At the GGA-PBEsol level, orthorhombic Cd2 Ni3 Si1 Ti3 in Amm2 (remark: doubtful: the cell and its end members may not have kept one structure) shows a ΔH_mix relative to TiNiCd (P-62m) and TiNiSi (P-62m) of -26.32 meV per atom.